Compound	Space group	Case	Theory	Surface energy [J m-2]
In<sub>2</sub>CTe	R3m	(11-20) face, 7.9 Å thick	PET-OMat-S (machine-learned potential)	0.38